Simulation summary

the reaction IrF6* → IrF5* + F* on Ir(111) precovered with 11.6 Al per nm², 1.03 nm² cell by rev-vdW-DF2 (remark: this method missed its lab check on clean surfaces' barriers; the surface itself rearranges; the search may have missed a lower arrangement of the layer; no saddle was found on the path; it binds differently on the clean surface; further bonds break past the saddle) -> energy of the proposed path's top less that on the clean surface, both relative to the gas -4.70 eV
oxygen vacancy with 2 adjacent Hf replaced by 2 Al near the interface between amorphous HfO<sub>2</sub> and amorphous In<sub>2</sub>O<sub>3</sub>, in the amorphous HfO<sub>2</sub>, 0.0 Å away from interface 1 by r2SCAN (remark: one site in one model; the defect moves or rebonds away from this site; a nearby site is lower; a lower state of another sort isn't counted; the same calculation in HSE06 missed its lab check) -> transition level above valence band of amorphous In2O3 (+2/0) 0.83 eV
Ti(C<sub>2</sub>H<sub>5</sub>)(CH<sub>3</sub>)Cl<sub>2</sub> adsorbate on Al<sub>3</sub>Ti(110), Al-terminated by rev-vdW-DF2 -> net Bader charge on the adsorbate -1.74 e, work function change on adsorption (one adsorbate per 1.4 nm²) -0.12 eV, highest harmonic wavenumber of the adsorbate 3001 cm-1
a 2-atom Co cluster on monolayer h-BN, lowest form found, unreacted with the surface by rev-vdW-DF2 (remark: the same calculation in r2SCAN+rVV10 missed its lab check; a cluster changed between flat and heaped in this method) -> binding energy per atom against isolated adatoms (positive if bound) 1.25 eV, energy to detach one atom as an isolated adatom 2.50 eV, energy per atom relative to the bulk metal 3.35 eV, binding energy per atom against free atoms (positive if bound) 1.82 eV
surface-fluorinated wurtzite ZnO(10-10), θ(F) = 11.9 nm⁻², ligand transfer F* + SiCl3(CH3) → Cl* + SiFCl2(CH3), which hands Cl to a top Zn atom (originally bonded to 4 F and 1 O), A = 1.34 nm² per surface cell by r2SCAN+rVV10 (remark: this method missed its lab check on barriers; the surface is metastable, as it has a lower form) -> activation barrier (from the adsorbed state) 0.54 eV, transition-state energy (relative to the separated reactants) -0.07 eV, reverse barrier (from the adsorbed products) 1.00 eV, overall barrier (largest rise from any state to a later one, desorption included) 0.54 eV
a-Al<sub>2</sub>O<sub>3</sub> on a-In<sub>3</sub>GaZn<sub>2</sub>O<sub>8</sub>, O atom (bonded to 3 Al at 1.74 to 1.91 Å; 2.8 Å from the defect's centre; 3.2 Å into the amorphous Al2O3 from the interface) at an O vacancy with added N (charge 0; spin moment 1 μB; 5.3 Å into the amorphous Al2O3 from the interface) in a stack by HSE06 (remark: one small model of the interface) -> intrinsic-atomic-orbital (IAO) charge of O (ground state) -0.90 e
the gas-phase dissociative electron attachment e⁻ + MnI(CO)5 → Mn(CO)5 + I⁻ by B2GP-PLYP-D3(BJ)//ωB97X-D3(BJ) (remark: not checked against measurements) -> thermochemical threshold energy at 0 K -1.15 eV
Ru(0001) with 4.0×10¹⁴ Cl/cm² on its terrace, etch step *RuO2Cl + *Cl → RuO2Cl2(g) (the Ru is an adatom, and takes Cl from the terrace), A = 1.01 nm² per surface cell by r2SCAN+rVV10 (remark: not checked against measurements; a higher saddle may lie on the way) -> activation barrier 0.50 eV, reverse barrier (from the adsorbed products) 0.24 eV, overall barrier (largest rise from any state to a later one, desorption included) 6.11 eV
silicon dangling bond with two O back-bonds and one Si back-bond near the SiO<sub>2</sub>/Si(110) interface, 1.4 Å into the amorphous SiO2 from interface 1, total charge +1, reaction: Si-H + H on an anion → bare Si + H2 by HSE06 + transition-state theory with a kT/h prefactor (remark: one path at one site in one model; this method missed its lab check) -> log10 of the zero-point-corrected forward rate per second (at 125 °C) 9.1, log10 of the zero-point-corrected forward rate per second (at 400 °C) 10.9, log10 of the zero-point-corrected reverse rate per second (at 125 °C) 9.0, log10 of the zero-point-corrected reverse rate per second (at 400 °C) 10.8
beta-Si3N4 (P63/m), Sb on N's site, on the N site with 3 Si neighbours at a mean 1.74 Å, net spin 0 μB at charge +2 and 1 μB at charge +1, in a metastable form at charge +2 by r2SCAN (remark: it has rearranged away from the named sites; one charge is never the lowest (negative U); such barriers missed their lab check, and real ones can be far lower) -> Marcus capture barrier (electron capture at charge +2) 1.26 eV, classical capture barrier from the configuration-coordinate curves (hole capture at charge +1) 0.00 eV, Marcus capture barrier (hole capture at charge +1) 0.00 eV
CdS (P6<sub>3</sub>mc, hexagonal), (0001) ESF by LDA on r2SCAN geometries -> step in an electron's potential energy across the fault (going towards the cation face) -0.092 eV
P42/nmc tetragonal Hf<sub>0.5</sub>Zr<sub>0.5</sub>O<sub>2</sub>, Gd on 6.25% of cation sites, compensating O vacancies on 1.56% of O sites, epitaxially strained to the (111) plane of the polar phase at +1% biaxial strain, in its own lowest-energy orientation, single Hf<sub>15</sub>Zr<sub>15</sub>Gd<sub>2</sub>O<sub>63</sub> SQS by HSE06 on r2SCAN+rVV10 geometries (remark: not checked against measurements; the tetragonal cell is distorted, and is tetragonal only on average; 4f levels left out) -> highest filled level relative to the polar Pca21 film's (aligned at the anions) 0.00 eV, lowest empty level relative to the polar Pca21 film's (aligned at the anions) 0.81 eV
aqueous cleavage of the Si-H bond of SiH-H on an edge of a ten-atom cage cut from silicon and capped with H, as on a (100) face (a cluster model of silicon) by HF, associative pathway, 3 additional explicit waters, etchant concentration 1 mol/L by LC-ωPBE-D3(BJ)/SMD//B3LYP-D4 (remark: this method missed its lab check; the change with temperature is unreliable) -> log10 of the Eyring rate per bond in s⁻¹ (80 °C, 1 mol/L of etchant) -1.3
a-InGaO (In:Ga = 3:1), O atom (bonded to 3 In at 2.02 to 2.09 Å), quenched structure 1, no defects by r2SCAN with semicore states (remark: such values missed their lab check; a learned potential made the glass) -> quadrupole coupling C_Q of ¹⁷O 4.48 MHz
ferroelectric orthorhombic HfO<sub>2</sub>, v<sub>O</sub> center, 4-fold Hf-coordinated O site, mean distance 2.18 Å, total magnetic moment 1 μB for q = -1 and 0 μB for q = -2 by HSE06 (remark: such barriers missed their lab check, and real ones can be far lower) -> classical capture barrier from the configuration-coordinate curves (electron capture at charge -1) 0.01 eV, Marcus capture barrier (electron capture at charge -1) 0.01 eV
CoCp(CO)2 adsorbed on bare α-quartz SiO2(0001), closed by siloxane bridges, adsorbed without dissociation, 0.70/nm² by RPBE-D3//r2SCAN+rVV10 (remark: not checked against measurements) -> adsorption energy (negative if bound) -0.51 eV
pair of neutral Mg and Hf atoms in vacuum, most stable electronic state found by scalar-relativistic r2SCAN -> highest occupied orbital energy (0.6 Å apart) -3.44 eV, highest occupied orbital energy (0.7 Å apart) -4.52 eV, highest occupied orbital energy (0.8 Å apart) -3.99 eV, highest occupied orbital energy (0.9 Å apart) -3.20 eV, highest occupied orbital energy (1 Å apart) -3.51 eV, highest occupied orbital energy (1.1 Å apart) -3.62 eV
Cu (Fm-3m, cubic), H_i-O_i defect pair, 108-atom host supercell by RPBE on rescaled r2SCAN geometries (remark: not checked against measurements; only an order of magnitude, with no vibrational entropy) -> log10 of the equilibrium pairing constant (the pairs' concentration over the product of the lone atoms', all per host atom, in dilute solution at 100 °C) 1.9, log10 of the equilibrium pairing constant (the pairs' concentration over the product of the lone atoms', all per host atom, in dilute solution at 400 °C) 1.8
C (Fd-3m, cubic), Ga–vacancy pair moving on the C sublattice, path: the lowest for long-range travel, charge -2 by r2SCAN (remark: depends on the cell's size; this method missed its lab check) -> migration volume (positive if pressure raises the barrier) 5.4 Å³, slope of the migration barrier with tensile biaxial strain in the (001) plane (minimum over orientations) -469 meV/%, slope of the migration barrier with tensile biaxial strain in the (001) plane (maximum over orientations) 130 meV/%, slope of the migration barrier with tensile strain under uniaxial stress along [110] (minimum over orientations) -231 meV/%, slope of the migration barrier with tensile strain under uniaxial stress along [110] (maximum over orientations) 250 meV/%
RuAl (Pm-3m, cubic), [110] compression with full transverse and shear relaxation by r2SCAN (remark: run without spin, though a magnetic state lies lower at the highest stress; past the first instability in r2SCAN) -> transverse strain (perpendicular to the load and to [001], at 12% compressive strain) 2.6 %, transverse strain (perpendicular to the load and to [001], at 14% compressive strain) 3.6 %, transverse strain (perpendicular to the load and to [001], at 15% compressive strain) 4.1 %, transverse strain (perpendicular to the load and to [001], at 16% compressive strain) 4.8 %
am-In<sub>2</sub>O<sub>3</sub>, O atom (bonded to 4 In; 2.83 Å from the defect) at an O vacancy (charge +2; the missing O was bonded to 4 In; nearest metals In at 2.1 Å, In at 2.2 Å, In at 2.9 Å, In at 3.0 Å and In at 3.9 Å) by HSE06 on r2SCAN geometries (remark: such values missed their lab check; a learned potential made the glass) -> quadrupole coupling C_Q of ¹⁷O -2.71 MHz
reduced-density amorphous InGaZnO<sub>4</sub> (ρ = 5.24 g cm⁻³), O atom (bonded to 1 In, 1 Ga and 1 Zn; 3.47 Å from the defect) at an O vacancy (charge +2; the missing O was bonded to 2 In and 2 Zn; nearest metals In at 2.0 Å, Zn at 2.2 Å, Zn at 2.3 Å, Ga at 3.4 Å and Ga at 3.8 Å) by HSE06 on r2SCAN geometries (remark: such values missed their lab check; a learned potential made the glass; includes a lasting rearrangement of the glass) -> quadrupole coupling C_Q of ¹⁷O 4.39 MHz
gaseous MoOCl(NMe2), name: chloro(dimethylamido)oxomolybdenum by CCSD(T)//ωB97X-D3(BJ) (remark: not checked against measurements; a ground state's spin is unsure) -> adiabatic ionization energy 7.27 eV, vertical electron affinity 1.19 eV, adiabatic electron affinity 1.43 eV
aqueous conversion of [Ni(C3H3O4)(H2O)4]⁺ (octahedral, triplet, ligand bound by 2 carboxyl O, protonated at carboxyl O) to [Ni(C3H3O4)(H2O)5]⁺ (octahedral, triplet, ligand bound by 1 carboxyl O, protonated at carboxyl O), balanced by liquid water; ligand, in any protonation state: malonate by r2SCAN-D4/SMD//B3LYP-D4 with no outer waters (remark: not checked against measurements) -> standard Gibbs energy change at 25 °C -2.0 kJ/mol